DFT results

| compound | space group | system | functional | remark | result |
|---|---|---|---|---|---|
| amorphous ternary oxide containing indium and gallium in a mole ratio of 1 to 1 | - | O atom (bonded to 1 In and 2 Ga; 3.51 Å from the defect) at interstitial H (charge +1; as a hydroxyl; nearest metals In at 2.7 Å, In at 2.7 Å, In at 2.8 Å, Ga at 3.0 Å and Ga at 3.4 Å) | DFT (r2SCAN) | such values missed their lab check; a learned potential made the glass; the sign means little, as η is near 1 | ¹⁷O C_Q 4.25 MHz; electric field gradient asymmetry parameter 0.98 |
| Ru(0001) with no preadsorbed species | - | band of the rock of NH2 bonded to two Ru (2 modes per cell) at the reacting site after the step N2H4 → NH2* + NH2* (N2H4 dissociates at its N-N bond), cell area 1.0 nm² | r2SCAN+rVV10 | such values missed their lab check in r2SCAN+rVV10; the product may have lower forms | harmonic band position averaged over modes with intensities as weights 643 cm-1; harmonic wavenumber after deuteration (H → D) 477 cm-1 |
| zinc-blende carborundum | - | Mn_Si center, 3C polytype, charge -2, spin 5/2, about Td symmetry, nucleus: Mn with 4 C at 2.06 Å, part of the defect and with the most spin | DD-PBE0 on HSE06 geometries | - | Voronoi spin population of the atom 4.110 electrons |
| ferroelectric orthorhombic hafnium(IV) oxide | - | (La_Hf + H_i) complex, charge -1, spin 1/2, about C1 symmetry, nucleus: Hf with 7 O at 2.00 to 2.29 Å and 1 H at 2.21 Å, 2.21 Å from the atom with the most spin | hybrid DFT (HSE06) | this charge is never the stable one; the electron may be partly the host's own; the isotropic part lacks core polarization | ¹⁷⁷Hf isotropic hyperfine parameter a_iso 7.86 MHz; dipolar ¹⁷⁷Hf hyperfine coupling constant T (A∥ = a_iso + 2T) 6.42 MHz |
| orthorhombic Pmc2₁ MgZnO2 with Cl at 1.3×10²¹ cm⁻³ on 3.12% of O sites | - | ordered alloy, periodic array of neutral dopants, site beside 2 Mg and 2 Zn, at the undoped r2SCAN lattice, site symmetry m, no spin-orbit coupling | DFT (r2SCAN) | the same calculation in HSE06 missed its lab check; another form is close in energy, and other methods may prefer it | theoretical change in the gap between the host-like VBM and CBM on doping 0.054 eV |
| monoclinic zirconium(IV) oxide | P2_1/c | C_O center, O site, CN = 3 (Zr), d_avg = 2.09 Å, M = 0 μB (q = +4), 1 μB (q = +3) | HISS | it has rearranged away from the named sites; from an extrapolated curve; such barriers missed their lab check, and real ones can be far lower | classical electron capture barrier at charge +4 from the configuration coordinate diagram 0.64 eV |
| low quartz (silicon(IV) oxide) | - | (Al_Si + S_O) complex, charge +2, spin 1/2, about C1 symmetry, nucleus: Al with 4 O at 1.66 to 1.92 Å and 1 Si at 2.62 Å, part of the defect, 3.57 Å from the atom with the most spin | hybrid DFT (HSE06) | the isotropic part lacks core polarization | principal ²⁷Al hyperfine coupling of smallest magnitude -0.26 MHz; principal ²⁷Al hyperfine coupling of second-largest magnitude -1.64 MHz; largest-magnitude principal value of the ²⁷Al hyperfine tensor -1.85 MHz |
| NbAl3 | I4/mmm | D022 structure, in tension along [101], other stresses relaxed | DFT (r2SCAN) | - | true stress at 15% elongation 22.5 GPa; true stress at 17.5% elongation 23.0 GPa; true stress at 20% elongation 22.3 GPa |
| hafnium zirconate (HfZrO4) | Pc | (Ti_Hf + Y_Zr) complex, polar orthorhombic phase, Hf and Zr in alternate (001) planes, charge 0, spin 1/2, about C1 symmetry, nucleus: Ti with 7 O at 1.93 to 2.29 Å, part of the defect, 2.03 Å from the atom with the most spin | PBEsol on HSE06 geometries | transition-metal guests' couplings missed their lab check; a lower, rearranged state exists; much of the isotropic part may be the PAW potential's error; the orbital term is left out, and may be large | isotropic HFCC of titanium-47 3.27 MHz |
| HCN* → CN* + H* on Al/Cu-terminated η2-CuAl(001) (axes b < c < a) | - | - | harmonic transition-state theory on optB88-vdW//rev-vdW-DF2 | the same calculation in rev-vdW-DF2 missed its lab check on barriers | log10 k_fwd (s⁻¹) at 200 °C 7.0; log10 k_fwd (s⁻¹) at 300 °C 8.1; log10 k_fwd (s⁻¹) at 400 °C 8.8; base-10 logarithm of the per-site reverse rate constant in s⁻¹ at 300 °C and unit coverages 5.1; reactive sticking coefficient at 300 °C (log10) 0.0 |
| Mo3Si | Pm-3n | dissolved Pt, rich limits set by the pure elements or spontaneous vacancies, ignoring other compounds | optB86b-vdW on r2SCAN geometries | not checked against measurements; a lower, disordered structure isn't counted; this route is in doubt | equilibrium interstitial diffusion activation energy Q in the Mo-rich limit, measured from its lowest-energy site 7.34 eV; equilibrium interstitial diffusion activation energy Q in the Si-rich limit, measured from its lowest-energy site 6.12 eV |
| the product complex of the gas-phase protolysis Ir(EtCp)(CO)2 + CH3OH → Ir(CH3O)(CO)2 + EtCpH | - | singlet; EtCpH: 1-ethylcyclopentadiene | PBE0-D3(BJ)//ωB97X-D3(BJ) | not checked against measurements | enthalpy relative to the separated reactants at 298 K 52.0 kJ mol⁻¹ |